DFT results

crystal & symmetry & theory & result \\
\hline
AgNiLa2C & P4/mmm & r²SCAN & dip position in the reflection spectrum 660 nm; reflectance at the dip 49 % \\
Ba6Se5S & C2/m & r²SCAN+rVV10 & ⟨q_Bader⟩(Ba) 1.44 e; ⟨q_Bader⟩(Se) -1.44 e; ⟨q_Bader⟩(S) -1.48 e \\
NH4CrF4 & P4_2/mbc & HSE06 & max. abs. magnetic moment per Cr atom (within atomic spheres) 2.40 μ_B \\
La2NI3 & C2/m & r²SCAN+rVV10 & cell volume per atom 33.8 Å3/atom \\
NpScRb2Se4 & P2/m & r²SCAN+rVV10 & E_f -1.81 eV atom⁻¹ \\
La5Sb4Te & Immm & r²SCAN+rVV10 & ε1 at 633 nm 9.6; ε″(633 nm) 9.0 \\
Pt3PdNi2 & P4/mmm & r²SCAN & Ni 3d partial density of states at the Fermi level per eV per Ni atom 1.02; Pd 4d partial density of states at the Fermi level per eV per Pd atom 0.68; Pt 5d partial density of states at the Fermi level per eV per Pt atom 0.59 \\
Sn3Ca2Sr5N2 & Cmmm & r²SCAN & bulk modulus B 43 GPa \\
CuYSrSe3 & P2_1/m & r²SCAN+rVV10 & effective electron mass in the b direction 0.29 m_e; conduction-band effective mass along a 0.40 m_e \\
In2Ni4LaCa2 & C2/m & r²SCAN & ħω_p (intraband, unscreened) 3.55 eV; lowest unscreened intraband plasma energy over electric-field directions 2.52 eV; ħω of the lowest plasmon 11.51 eV; plasmonic FOM (−Re ε/Im ε) at 633 nm 0.25; solar absorptance of an opaque sample 40 %; VLT (10 nm film) 29 % \\
CsHS3 & P21 & r²SCAN & r2SCAN band gap without spin-orbit coupling 2.01 eV \\
Sr3ZnAl3Ge2 & P-62m & r²SCAN & cell volume per atom 23.7 Å3/atom \\
CsMnIn2Br5 & I4/mcm & r²SCAN+U+rVV10 & me* 0.90 m_e \\
Na3LiU3Se8 & R-3m & r²SCAN+rVV10 & me* (∥ ab) 4.3 m_e \\
PdNiHf & I4mm & r²SCAN & ε1 at 633 nm 3.7; ε″(633 nm) 12 \\
Sc2MnSe4 & C2/m & HSE06 & calculated Eg (direct) 1.69 eV \\